First-principles data

Pd/Si-terminated Fe2P-type Pd2Si(0001) with one adsorbed H atom per cell, cut with its top layer 1.75 Å above the next (Pd/Si) layer, termination variant 1, 145 Å² surface cell / r2SCAN / mean Pd-H bond length between added atoms and the substrate 1.92 Å